First-principles data

orthorhombic Mn2SiB in Pmn21, #31
functional: PBEsol
density: 6.167 g/cm³
mean distance to the nearest neighbour: 2.125 Å
lattice constant a: 3.036 Å
lattice constant b: 5.996 Å
lattice constant c: 4.402 Å
mean distance from the Si site to its 9 nearest neighbours: 2.301 Å

orthorhombic GaInAsN in Pmm2, #25
functional: PBEsol
density: 6.106 g/cm³
mean distance to the nearest neighbour: 2.173 Å
lattice constant a: 3.519 Å
lattice constant b: 3.862 Å
lattice constant c: 5.473 Å
mean distance from the N site to its 4 nearest neighbours: 2.127 Å

tetragonal Mg2Co3Ni3C2 in P-4m2, #115
functional: r²SCAN
density: 6.658 g/cm³
mean distance to the nearest neighbour: 2.030 Å
lattice constant a: 3.751 Å
lattice constant c: 7.541 Å

CuGaAl in Fmmm
functional: PBEsol
density: 6.048 g/cm³
mean distance to the nearest neighbour: 2.526 Å
lattice constant a: 4.868 Å
lattice constant b: 8.487 Å
lattice constant c: 8.519 Å
mean distance from the Ga site to its 15 nearest neighbours: 2.930 Å